## tungstia [No. 63]
r2SCAN results
magnetic moment per atom: 0.00 Bohr magnetons per atom

## AgScO$_{2}$ [No. 194]
r2SCAN+rVV10 results
magnetic moment per atom: 0.00 Bohr magnetons per atom

## Mg2PdGa [P63/mmc]
PBEsol results
magnetic moment per atom: 0.00 Bohr magnetons per atom

## HfZr6Sn3B8 [P-6m2]
PBEsol results
magnetic moment per atom: 0.00 Bohr magnetons per atom

## chalcopyrite CdGeP2 [I-42d]
r2SCAN+rVV10 results
magnetic moment per atom: 0.00 Bohr magnetons per atom

## AlTeBr$_{3}$Cl$_{4}$ [No. 186]
r2SCAN+D4 results
magnetic moment per atom: 0.00 Bohr magnetons per atom

## Si$_{2}$O$_{3}$Te [No. 46]
r2SCAN results
magnetic moment per atom: 0.00 Bohr magnetons per atom

## RbNa$_{3}$HF$_{3}$ [No. 221]
r2SCAN+rVV10 results
magnetic moment per atom: 0.00 Bohr magnetons per atom